First-principles data

[GFN1-xTB (tight binding)] ordered Sn₀.₁Ge₀.₁Si₀.₈ [R3m, No. 160], +1.5% biaxial strain in the (0001) plane: elastic strain energy = 4.916 meV atom⁻¹, mean in-plane stress (negative in compression) = 2.230 GPa
[MACE-MPA-0 (machine-learned potential)] SrCaCo₂O₅ [Pmmm, No. 47], -2.4% biaxial strain in the (001) plane: elastic strain energy = 11.31 meV atom⁻¹, mean in-plane stress (negative in compression) = -6.312 GPa
[MACE-MPA-0 (machine-learned potential)] ordered Ge₁.₅Si₁.₅N₄ [R3, No. 146], +1% biaxial strain in the (0001) plane: elastic strain energy = 3.154 meV atom⁻¹, mean in-plane stress (negative in compression) = 4.599 GPa
[revPBE+D3(BJ)-ATM] h-ScN [P6₃/mmc, No. 194], -3% uniaxial strain along [0001], other dimensions held: elastic strain energy = 15.48 meV atom⁻¹, axial stress under uniaxial loading (tensile positive) = -13.35 GPa
[PET-OMat-S (machine-learned potential)] InH2F [P4/mmm], +1.5% uniaxial strain along [001], other dimensions held: elastic strain energy = 2.287 meV atom⁻¹, axial stress under uniaxial loading (tensile positive) = 3.054 GPa
[PET-OMat-S+D3(BJ) (machine-learned potential)] ZrTe₅ [Cmcm, No. 63], +3% uniaxial strain along [100], other dimensions held: elastic strain energy = 5.504 meV atom⁻¹, axial stress under uniaxial loading (tensile positive) = 1.901 GPa
[SevenNet-l3i5 (machine-learned potential)] FeNi₃B₃ [Cc, No. 9], +1.6% biaxial strain in the (001) plane, other dimensions held: elastic strain energy = 7.343 meV atom⁻¹, mean in-plane stress (negative in compression) = 8.121 GPa
[rigid-ion Morse (force field)] ordered Mg₀.₂₅Zn₀.₇₅O [I-42m, No. 121], +1.5% biaxial strain in the (001) plane: elastic strain energy = 1.103 meV atom⁻¹, mean in-plane stress (negative in compression) = 0.954 GPa
[GFN1-xTB (tight binding)] Co₃NiGeSi₃ [R3, No. 146], +1.5% shear strain between [11-20] and [1-100]: elastic strain energy = 0.558 meV atom⁻¹, shearing stress (τ) = 0.988 GPa
[DFT-PBE] ordered Sn₀.₅Si₀.₅O₂ [P2₁, No. 4], +3% biaxial strain in the (001) plane, other dimensions held: elastic strain energy = 4.111 meV atom⁻¹, mean in-plane stress (negative in compression) = 1.137 GPa
[DFT-PBE] C, two-dimensional structure, -0.5% uniaxial strain in its plane, at right angles to a shortest lattice vector (remark: doubtful: the k-mesh, or the interpolation on it, may be too coarse): elastic strain energy = 0.303 meV atom⁻¹, uniaxial stress (tension positive) = -1.261 N/m
[MACE-MPA-0 (machine-learned potential)] Ag₃Cd [P6₃/mmc, No. 194], +1.5% uniaxial strain along [0001], other dimensions held: elastic strain energy = 1.484 meV atom⁻¹, axial stress under uniaxial loading (tensile positive) = 1.662 GPa
[DFT-PBE] RbCd4As3 [R-3m], -1% biaxial strain in the (0001) plane: elastic strain energy = 1.837 meV atom⁻¹, mean in-plane stress (negative in compression) = -0.901 GPa
[DFT (LDA)] ordered ZnS₀.₅Se₀.₅ [P3m1, No. 156], +2% uniaxial strain along [11-20], other dimensions held: elastic strain energy = 2.852 meV atom⁻¹, axial stress under uniaxial loading (tensile positive) = 2.411 GPa
[CHGNet 0.3.0 (machine-learned potential)] violarite (FeNi2S4) [Fd-3m], +1.5% biaxial strain in the (111) plane: elastic strain energy = 1.926 meV atom⁻¹, mean in-plane stress (negative in compression) = 1.368 GPa
[GFN1-xTB (tight binding)] SnPt₃S₂Se₆, two-dimensional structure, -1.6% uniaxial strain along a shortest lattice vector: elastic strain energy = 1.610 meV atom⁻¹, uniaxial stress (tension positive) = -0.819 N/m
[GFN1-xTB (tight binding)] PbSe, two-dimensional structure, +2.4% biaxial strain in its plane: elastic strain energy = 15.20 meV atom⁻¹, avg. in-plane σ_2D (tension > 0) = 2.326 N/m
[SevenNet-0 (machine-learned potential)] TiTaNbCo₉ [Amm2, No. 38], -2% uniaxial strain along [100]: elastic strain energy = 1.261 meV atom⁻¹, axial stress under uniaxial loading (tensile positive) = -1.600 GPa
[PET-OMAD-S (machine-learned potential)] NbZrTi₂Si₄ [Pmmm, No. 47], +0.8% uniaxial strain along [001]: elastic strain energy = 0.490 meV atom⁻¹, axial stress under uniaxial loading (tensile positive) = 1.275 GPa
[RPBE] ordered Al₀.₇₅In₀.₂₅ [I4/mmm, No. 139], +1% biaxial strain in the (001) plane (remark: doubtful: the k-mesh, or the interpolation on it, may be too coarse): elastic strain energy = 0.727 meV atom⁻¹, mean in-plane stress (negative in compression) = 0.292 GPa
[DFT-PBE] NaCuO [I4/mmm, No. 139], -1.2% biaxial strain in the (001) plane: elastic strain energy = 2.184 meV atom⁻¹
[DFT-PBEsol] ordered Si₀.₅Ge₀.₅ [R-3m, No. 166], +2% uniaxial strain along [11-20]: elastic strain energy = 3.640 meV atom⁻¹, axial stress under uniaxial loading (tensile positive) = 2.710 GPa
[DFT-PBE] B20 CoSi [P213], +3% biaxial strain in the (001) plane, other dimensions held: elastic strain energy = 27.67 meV atom⁻¹, mean in-plane stress (negative in compression) = 12.64 GPa
[DFT-r2SCAN] SnPbSeTe [P4/mmm, No. 123], +1.5% uniaxial strain along [001]: elastic strain energy = 2.409 meV atom⁻¹, axial stress under uniaxial loading (tensile positive) = 1.636 GPa
[DFT-PBE] ordered Na₀.₇₅Li₀.₂₅S [P-6m2, No. 187], -3% uniaxial strain along [0001]: elastic strain energy = 3.265 meV atom⁻¹, axial stress under uniaxial loading (tensile positive) = -1.504 GPa
[PET-OMat-S (machine-learned potential)] rock-salt SnSe [Fm-3m, No. 225], -1% biaxial strain in the (001) plane: elastic strain energy = 2.249 meV atom⁻¹, mean in-plane stress (negative in compression) = -1.336 GPa
[DFT (LDA)] Fe₂PtNi [Cmmm, No. 65], +3% biaxial strain in the (010) plane (remark: doubtful): elastic strain energy = 22.09 meV atom⁻¹
[MACE-MPA-0 (machine-learned potential)] RhSb3 [Im-3], +2.4% biaxial strain in the (001) plane, other dimensions held: elastic strain energy = 19.87 meV atom⁻¹, mean in-plane stress (negative in compression) = 4.784 GPa
[MACE-MPA-0 (machine-learned potential)] ordered Ta₀.₂₅Nb₀.₇₅S₂ [P2/m, No. 10], +0.75% biaxial strain in the (001) plane (remark: doubtful: it relaxed to a cell whose proportions differ from the given one's by over 8%): elastic strain energy = 0.815 meV atom⁻¹, mean in-plane stress (negative in compression) = 0.838 GPa
[DFT-PBE] ordered Sn₀.₅Ge₀.₅O₂ [Cmmm, No. 65], +0.8% uniaxial strain along [100]: elastic strain energy = 0.583 meV atom⁻¹, axial stress under uniaxial loading (tensile positive) = 2.437 GPa
[MACE-MPA-0 (machine-learned potential)] InGa2AsSb2 [P3m1], +1.5% shear strain between [0001] and [1-100]: elastic strain energy = 0.413 meV atom⁻¹, shearing stress (τ) = 0.295 GPa
[PET-OMat-S (machine-learned potential)] Ni₃PSn₂Cl [R3m, No. 160], +1% uniaxial strain along [11-20]: elastic strain energy = 0.354 meV atom⁻¹, axial stress under uniaxial loading (tensile positive) = 0.664 GPa